DFT results

* densified amorphous SiO2, reaction Si-O + H2O → Si-OH + H-O of one molecule with one Si-O bond, at one 1.63 Å bond picked as typical, with the attacked Si bonded to 4 O, and the leaving O to 2 Si at an angle of 131° to the bond: r2SCAN on r2SCAN+rVV10 geometries (remark: the same calculation in r2SCAN+rVV10 missed its lab check on reaction energies; the glass is a bond-switching model; the attacked bond doesn't fully break) product-state energy with the free molecule plus empty glass as the zero of energy (negative = more stable) 0.93 eV
* clean (110) face of AlAs, reaction Te (adatom) + As (top layer) → Te (top layer) + As (adatom) (an adatom's exchange into the top layer), 1.36 nm² supercell: RPBE//r2SCAN+rVV10 (remark: not checked against measurements) ΔE_rxn 0.02 eV
* the reaction CH3NH2* → CH3* + NH2* on Si/Ti-terminated C54-TiSi2(131) (axes a < b < c): rev-vdW-DF2 (remark: not checked against measurements) reaction energy at infinite separation of the adsorbed species -0.39 eV
* cyclo[C(CHCH)CCHCHCHCH]* → cyclo[C(CCH)CCHCHCHCH]* + H* on Ru(10-15): optB88-vdW//rev-vdW-DF2 (remark: not checked against measurements) reaction energy at infinite separation of the adsorbed species -0.39 eV